Au2BaSiS3Se (C2) (C2 order with 40% unlike pairs) was studied in DFT-HSE06, where its calculated band gap equals 1.87 eV.